DFT results

Q: What does r²SCAN0 give for Y16PdAl15O48 (P-1)?
A: The ΔH$_f$ is -3.60 eV atom⁻¹.

Q: What does r2SCAN give for a (10-10) slab of Mo$_4$N$_3$ (P6$_3$/mmc)?
A: The surface formation energy is 2.44 J/m^2.

Task: estimate the r2SCAN result for ordered Mg$_{0.8}$Zn$_{0.2}$S (I-4).
Answer: mass density 2.43 g cm⁻³, E$_{hull}$ (compound itself excluded from the hull) 32 meV atom⁻¹ and cohesive energy per atom 3.81 eV atom⁻¹

Task: estimate the HSE06 result for TaNbO$_5$ (Pnma).
Answer: V/N 17.7 Å3/atom